First-principles data

baddeleyite (zirconia), F_O–Y_Zr pair, charge +1, spin 1/2, on the O site with 3 Zr at a mean 2.09 Å, about C1 symmetry, nucleus: Zr with 7 O at 2.05 to 2.28 Å, 2.18 Å from the atom with the most spin; PBEsol on HSE06 geometries; quadrupole coupling eQVzz/h of ⁹¹Zr 15.8 MHz; net spin on the atom (in its Voronoi cell) -0.011 electrons
reaction Co(EtCp)2* → Co(EtCp)* + (EtCp)* on Co(0001); harmonic transition-state theory on optB88-vdW//rev-vdW-DF2 (remark: the same calculation in rev-vdW-DF2 missed its lab check on barriers; the path may rise further; only an estimate, as no saddle converged); log10 of the forward rate constant in s⁻¹ (200 °C) -2.0; log10 of the forward rate constant in s⁻¹ (300 °C) 0.5; log10 of the forward rate constant in s⁻¹ (400 °C) 2.3; log10 of the backward rate constant in s⁻¹ (300 °C, per site at unit coverages) -11.8; log10 of the reaction probability per collision from the gas (300 °C) -3.1
diffusion of the interstitial O along the Σ5 (210)[001] symmetric tilt grain boundary in L12 Al3Sc; r²SCAN (remark: not checked against measurements); migration barrier (along [001]) 0.73 eV; migration barrier (along [1-20]) 0.80 eV; migration barrier in the easiest direction minus the bulk's 0.14 eV; migration barrier in the easiest direction minus the bulk's, plus the segregation energy -0.59 eV
ScAl (space group Pm-3m), Sb migration by the vacancy mechanism, on Sc's site, paired with a vacancy of Sc, rich limits set by the pure elements or spontaneous vacancies, ignoring other compounds; r²SCAN (remark: this method missed its lab check; the whole cell distorts, so it may depend on the cell's size; may not be converged with the cell's size; an upper bound; diffusion in real samples may be far faster); activation energy of diffusion with equilibrium vacancies (Sc-rich) 1.79 eV; activation energy of diffusion with equilibrium vacancies (Al-rich) 0.80 eV
amorphous SiO₂ bearing 4.1 OH groups per square nanometer, O atom (in C2H5OSb; bonded to C and Sb) of the adsorbed product of the step O-H* + O-Sb(OEt)2* → (O)2Sb(OEt)* + EtOH (earlier: Sb(OEt)3 binds at O-H and loses OEt as EtOH), coverage 0.69 × 10¹⁴ cm⁻²; r²SCAN+rVV10 (remark: one small patch, and a learned potential made the glass; the surface is metastable, as it has a lower form; the product may have lower forms); bond length O-C 1.44 Å; bond length O-Sb 1.93 Å; height above the adsorbate-free surface's top heavy atom 2.1 Å
amorphous In-Ga-Zn oxide (In:Ga:Zn = 1:4:1), In atom (bonded to 5 O; 3.41 Å from the defect) at interstitial H (charge +1; as a hydroxyl; nearest metals Ga at 2.4 Å, In at 2.7 Å, Ga at 3.0 Å, Zn at 3.1 Å and Ga at 3.4 Å); LAK on r²SCAN geometries (remark: such values missed their lab check, which had only other elements; a learned potential made the glass); quadrupole coupling C_Q of ¹¹⁵In 131 MHz
a-InZnO (In:Zn = 5:1), Zn atom (bonded to 4 O at 1.85 to 2.07 Å), quenched structure 4, no defects; HSE06 on r²SCAN geometries (remark: such values missed their lab check; a learned potential made the glass); quadrupole coupling C_Q of ⁶⁷Zn -26.9 MHz
amorphous In2O3, In atom (bonded to 5 O; 3.46 Å from the defect) at an O vacancy with one H 2.1 Å away (charge -1; as H on metal; the missing O was bonded to 3 In; the metals nearest to the vacant site are In at 1.6 Å, In at 1.8 Å, In at 2.1 Å, In at 3.6 Å and In at 3.8 Å); r²SCAN (remark: not checked against measurements; a learned potential made the glass; it may ionize in a larger cell; metals trap two of the electrons, and in HSE06 such forms are almost never as stable as charge +1; without the cell's charged background, about 0.2 eV higher per unit of positive charge; with the core hole its sign may differ); initial-state In 1s binding-energy shift (relative to its element's mean in the defect-free film) 0.11 eV; initial-state In 1s binding-energy shift (relative to the same atom without the defect) 0.05 eV
interstitial H near the interface of amorphous HfO2 on monolayer MoS2, 0.5 Å into the amorphous HfO2 from interface 2, bonded to 1 O at charge +1, bonded to 1 Hf at charge -1, Fermi level at the VBM of monolayer MoS2, against H2 molecules; r²SCAN+rVV10 (remark: one site in one model; not checked against measurements); formation energy (charge +1) -2.27 eV; formation energy (charge -1) 2.99 eV
(0001) surface of β-Si₃N₄ bearing 6.0 NH₂ and 6.0 NH per square nanometer, band of the twist of NH2 bonded to Hf and Si (mixed with the rock of NH2 bonded to Si; the higher in wavenumber of 2 such; one mode per cell) at the reacting site after the step N-H* + N-Hf(NH2)3* → (N)2Hf(NH2)2* + NH3 (earlier: HfCl4 binds at N-H and loses Cl as HCl, then NH3 replaces the grafted group's Cl with NH2, releasing HCl (three times)), slab model with a cell area of 1.5 nm²; r²SCAN+rVV10 (remark: such values missed their lab check in r2SCAN+rVV10; the product may have lower forms); harmonic wavenumber 967 cm-1; harmonic wavenumber with D in place of H 761 cm-1
gaseous La(SMe)3, name: tris(methanethiolato)lanthanum; binary-encounter-Bethe (BEB) theory on G0W0 levels//ωB97X-D3(BJ) (remark: not checked against measurements); peak total electron-impact ionization cross section 28.7 Å²; electron energy at the peak of the ionization cross section 62 eV
CF2 adsorbed on Si(111), with one OH on each top Si atom, coverage 0.87 per nm², reacted: its C on 2 Si, inserted into a surface bond, and in the surface 1 Si-Si bond opened; rev-vdW-DF2//r²SCAN+rVV10 (remark: not checked against measurements; an idealized termination; other products may be lower); reactive adsorption energy from the gas (negative if exothermic) -1.49 eV
N(CH₃)₂ adsorbed on Si-terminated NbSi₂(101̄2) precovered with 5.9 C per nm², periodic surface cell of 1.53 square nanometres; rev-vdW-DF2 (remark: the surface itself rearranges; the layer rearranges into a lower form than its reference; the search may have missed a lower arrangement of the layer; the layer is metastable); net Bader charge on the adsorbate -0.70 e; work function change on adsorption -0.33 eV; highest harmonic wavenumber of the adsorbate 2999 cm-1
surface reaction BH₃_ads → BH₂_ads + H_ads on Ru(0001) with 11.8 × 10¹⁴ cm⁻² of preadsorbed O, periodic surface cell of 1.02 square nanometres; optB88-vdW//rev-vdW-DF2 (remark: not checked against measurements); reaction energy (each species adsorbed separately) -0.02 eV
bilayer of GaSe-type GaInSe2 (Se-Ga-In-Se from the bottom) on SnSe2 in AbC BccB stacking, stacking listed bottom to top, anions in uppercase, layers strained to a common in-plane lattice constant; rev-vdW-DF2 (remark: not checked against measurements); electrostatic potential step (vacuum above minus below) -91.6 mV; interlayer shear mode of rigid layers 13.8 cm-1; interlayer breathing mode of rigid layers 25.8 cm-1
clean (110) surface of InAs, reaction H2O(g) → OH* + H* (dissociative adsorption; OH goes to the In atom and H to the As atom) at two bonded surface atoms (bare In and bare As), 1.57 nm² simulation cell; RPBE//r²SCAN+rVV10 (remark: not checked against measurements); adsorption energy before reaction (negative if bound) -0.40 eV; reaction energy (from the separated reactants to the product) 0.65 eV